Calculated properties

1. c-boron nitride, iron at an interstitial site, charge -1, 1 unpaired electron: HSE (remark: from a small supercell, whose images affect the defect strongly) distance from Fe to N (the nearest N) 1.69 Å, stretching force constant between Fe and N (the nearest N) 38.0 eV/Å², distance from Fe to B (the 2 nearest B) 1.81 Å, stretching force constant between Fe and B (the 2 nearest B) 20.0 eV/Å², distance from Fe to B (the 3rd nearest B) 1.83 Å, stretching force constant between Fe and B (the 3rd nearest B) 14.9 eV/Å²